r2SCAN gives orthorhombic O3RuSr a Ru–O nearest-neighbor distance of 1.99 Å and a Sr–O nearest-neighbor distance of 2.50 Å.